strontium platinum oxide SrPtO3 (Cmcm) | DFT (LDA) | V/N 11.9 Å³ per atom
Ti3Ir2PtAl3 intermetallic (P-62m) | DFT-PBEsol | lowest Γ-point phonon frequency excluding acoustic modes (imaginary reported as negative) 91.24 cm⁻¹
Co4AsP3SeS3 (R3) | PBE0-1/3 | calculated VBM–CBM gap 3.07 eV
indium gallium telluride InGaTe3 (Cmc21) | DFT (LDA) | calculated minimum direct band gap 0.471 eV
barium ruthenium arsenide BaRuAs (P4/nmm) | HSEsol (remark: without LO-TO splitting) | maximum zone-center phonon frequency (no LO-TO splitting) 288 cm⁻¹
CaCu4In (F-43m), -0.75% uniaxial strain along [001] | DFT-HSE06 | near-Fermi-level density of states (DOS, window half-width ≈ 0.2 eV) 0.390 states/eV per atom | strain energy 0.243 meV/atom | uniaxial normal stress (compression negative) -0.637 GPa
ZrSiN2O (Cc) | DFT-PBEsol (remark: doubtful) | hole effective mass m_h* harmonically averaged over directions 1.897 m_e
CuAl2-type Ta2Ni | WC | near-Fermi-level density of states (DOS, window half-width ≈ 0.2 eV) 1.002 states/eV per atom
scandium(III) selenide (Sc2Se3) (R-3c) | DFT-r2SCAN | density 4.455 g/cm^3 | mean NN distance 2.684 Å | a 6.752 Å | cell parameter along the c axis 18.51 Å | mean bond length between the Se site and its 4 nearest neighbours 2.711 Å [expt.: Sc2Se3 (Sc2S3 type, orthorhombic, Fddd): density = 4.55 g/cm³ (298 K)]
Sc2RuAg2 intermetallic (I4/mmm) | PET-OMat-S (machine-learned potential) | compression modulus 101 GPa
TaVGe (P-62m) | DFT-PBEsol | ΔH_f -0.39 eV atom⁻¹
rubidium lithium yttrium chloride RbLi2YCl6 (R-3) | DFT-HSE06 | calculated minimum direct band gap 6.847 eV